Simulation summary

Task: estimate the scalar-relativistic Hartree-Fock result for a two-atom system of uncharged Sr and Mo in free space (ΔE = E_pair − ΣE_atom, lowest electronic state identified) (remark: not checked against measurements).
Answer: pair potential V(r) at r = 2.4 Å 2.560 eV, pair potential V(r) at r = 2.6 Å 1.586 eV, pair potential V(r) at r = 2.8 Å 0.954 eV and pair potential V(r) at r = 3 Å 0.524 eV

Q: What does scalar-relativistic r²SCAN give for a two-atom system of uncharged Ni and I in free space (ΔE = E_pair − ΣE_atom, lowest electronic state identified) (remark: not checked against measurements)?
A: The pair potential V(r) at r = 1.3 Å is 37.51 eV, the pair potential V(r) at r = 1.4 Å is 22.90 eV, the pair potential V(r) at r = 1.5 Å is 13.46 eV, the pair potential V(r) at r = 1.6 Å is 7.312 eV, the pair potential V(r) at r = 1.8 Å is 0.696 eV and the pair potential V(r) at r = 2 Å is -1.981 eV.

Task: estimate the scalar-relativistic PBE0 result for an isolated pair of neutral Co and W atoms (lowest electronic state found, relative to the separate atoms) (remark: not checked against measurements).
Answer: pair potential V(r) at r = 0.3 Å 10870.7 eV, pair potential V(r) at r = 0.35 Å 7179.1 eV, pair potential V(r) at r = 0.4 Å 4839.0 eV, pair potential V(r) at r = 0.45 Å 3365.7 eV, pair potential V(r) at r = 0.5 Å 2407.3 eV and pair potential V(r) at r = 0.6 Å 1289.9 eV

Task: estimate the scalar-relativistic r²SCAN result for an isolated pair of neutral Cr and Tc atoms (lowest electronic state found, relative to the separate atoms) (remark: not checked against measurements; r2SCAN's free Tc atom has a configuration that isn't the lowest in CCSD(T)).
Answer: pair potential V(r) at r = 0.9 Å 164.7 eV, pair potential V(r) at r = 1 Å 94.97 eV, pair potential V(r) at r = 1.1 Å 54.52 eV, pair potential V(r) at r = 1.2 Å 30.40 eV, pair potential V(r) at r = 1.3 Å 15.75 eV and pair potential V(r) at r = 1.4 Å 7.183 eV

Q: What does scalar-relativistic r²SCAN give for a two-atom system of uncharged Ge and Sn in free space (ΔE = E_pair − ΣE_atom, lowest electronic state identified) (remark: not checked against measurements)?
A: The pair potential V(r) at r = 2.2 Å is -2.116 eV.

Q: What does scalar-relativistic PBE0 give for a two-atom system of uncharged Na and Co in free space (ΔE = E_pair − ΣE_atom, lowest electronic state identified) (remark: not checked against measurements)?
A: The pair potential V(r) at r = 0.15 Å is 10114.9 eV, the pair potential V(r) at r = 0.2 Å is 5752.0 eV, the pair potential V(r) at r = 0.25 Å is 3624.8 eV, the pair potential V(r) at r = 0.3 Å is 2449.1 eV, the pair potential V(r) at r = 0.35 Å is 1648.2 eV and the pair potential V(r) at r = 0.4 Å is 1132.1 eV.

Q: What does scalar-relativistic ωB97M-V give for a two-atom system of uncharged Br and Sr in free space (ΔE = E_pair − ΣE_atom, lowest electronic state identified) (remark: not checked against measurements)?
A: The pair potential V(r) at r = 0.7 Å is 663.4 eV, the pair potential V(r) at r = 0.8 Å is 412.6 eV, the pair potential V(r) at r = 0.9 Å is 270.7 eV, the pair potential V(r) at r = 1 Å is 182.5 eV, the pair potential V(r) at r = 1.1 Å is 124.2 eV and the pair potential V(r) at r = 1.2 Å is 85.63 eV.

Q: What does scalar-relativistic ωB97M-V give for a two-atom system of uncharged Ga and Sn in free space (ΔE = E_pair − ΣE_atom, lowest electronic state identified) (remark: not checked against measurements)?
A: The pair potential V(r) at r = 0.3 Å is 9485.5 eV, the pair potential V(r) at r = 0.35 Å is 6365.6 eV, the pair potential V(r) at r = 0.4 Å is 4481.1 eV, the pair potential V(r) at r = 0.45 Å is 3191.3 eV, the pair potential V(r) at r = 0.5 Å is 2270.1 eV and the pair potential V(r) at r = 0.6 Å is 1234.6 eV.